{"formula": "NaLuPoTe", "sg": "P3m1", "case": "3 + 3 superlattice", "xc": "PBEsol", "V/N [Å³/atom]": 30.9}
{"formula": "Y₂CoNiIn₄", "sg": "Amm2", "xc": "HISS", "V/N [Å³/atom]": 20.3}